{"formula": "a-NbYO4 deposited on 4H-SiC", "xc": "r2SCAN with hybrid band edges", "remark": "a learned potential made the glass; this method failed a lab check: barrier for electrons", "electron barrier [eV]": -0.265}
{"formula": "F-terminated diamond(110) with a TiRe overlayer", "xc": "r2SCAN with HSE06 band edges", "remark": "this method failed its lab check", "electron barrier [eV]": 2.96, "hole barrier [eV]": 2.34}
{"formula": "Rh(111)/Ge2Sb2Te5(0001)", "xc": "r2SCAN+rVV10 with HSE06 band edges", "remark": "this method failed a lab check: a barrier's change between two metals on one substrate", "electron barrier [eV]": 0.10, "hole barrier [eV]": 0.23}
{"formula": "Be in place of Ga at the interface of HfN(111) on GaN(0001)", "case": "2.85×10¹⁴ per cm²", "xc": "r2SCAN", "remark": "another sort of site lies lower; the cell has a built-in field; a lone dopant may differ; an idealized interface; this method failed its lab check on Si and Ge", "electron barrier [eV]": 1.33, "hole barrier [eV]": 1.02}
{"formula": "Si(110) with a MoSi2 overlayer, with interfacial Se", "xc": "r2SCAN with HSE06 band edges", "remark": "this method failed its lab check", "electron barrier [eV]": 0.28, "hole barrier [eV]": 0.84}
{"formula": "InAlAs2(001) with a Pt overlayer", "xc": "r2SCAN with HSE06 band edges", "remark": "this method failed a lab check: a barrier's change between two contacts on one III–V crystal; this method failed a lab check: a barrier's change between two nitrides or other such compounds on Si or Ge", "electron barrier [eV]": 0.58, "hole barrier [eV]": 0.78}
{"formula": "LiGa(111)/SiO2(110) [I-42d]", "xc": "r2SCAN+rVV10 with HSE06 band edges", "remark": "this method failed a lab check: a barrier's change between two metals on one substrate", "electron barrier [eV]": 1.48, "hole barrier [eV]": 6.35}
{"formula": "Hf3Ge(100)/SrTiO3(100)", "xc": "r2SCAN+rVV10 with HSE06 band edges", "remark": "this method failed a lab check: a barrier's change between two metals on one substrate", "electron barrier [eV]": 0.15, "hole barrier [eV]": 3.18}
{"formula": "TiSb2(101)/SrAgP(10-10)", "xc": "r2SCAN+rVV10 with HSE06 band edges", "remark": "this method failed a lab check: a barrier's change between two metals on one substrate", "electron barrier [eV]": 1.02, "hole barrier [eV]": -0.08}
{"formula": "AlGaAs2(001) with a La overlayer", "xc": "r2SCAN with HSE06 band edges", "remark": "this method failed a lab check: a barrier's change between two contacts on one III–V crystal; this method failed a lab check: a barrier's change between two nitrides or other such compounds on Si or Ge", "electron barrier [eV]": 0.34, "hole barrier [eV]": 1.40}
{"formula": "NbP(101)/CuPN2(110)", "xc": "r2SCAN+rVV10 with HSE06 band edges", "remark": "this method failed a lab check: a barrier's change between two metals on one substrate", "electron barrier [eV]": 1.97, "hole barrier [eV]": 1.32}
{"formula": "Rh on Si(110)", "experiment": "Rh on Si: Schottky barrier for electrons 0.73 eV (lightly doped n-type, diode saturation current)", "xc": "r2SCAN with HSE06 band edges", "electron barrier [eV]": 0.65, "hole barrier [eV]": 0.46}
{"formula": "Si(111) with an YSi overlayer, with interfacial Er", "xc": "r2SCAN with HSE06 band edges", "remark": "this method failed its lab check; 4f levels left out", "electron barrier [eV]": 0.44, "hole barrier [eV]": 0.68}
{"formula": "Pt(111)/GdAlO3(110)", "xc": "r2SCAN+rVV10 with HSE06 band edges", "remark": "this method failed a lab check: a barrier's change between two metals on one substrate; 4f levels left out", "electron barrier [eV]": 3.80, "hole barrier [eV]": 3.04}
{"formula": "a-Sn0.9Ta0.1O2.05 deposited on GaN", "xc": "r2SCAN with hybrid band edges", "remark": "a learned potential made the glass; this method failed a lab check: barrier for electrons", "electron barrier [eV]": -0.83}
{"formula": "AlGaN2(10-10) with a VIr overlayer", "xc": "r2SCAN with HSE06 band edges", "remark": "this method failed its lab check", "electron barrier [eV]": 1.83, "hole barrier [eV]": 2.35}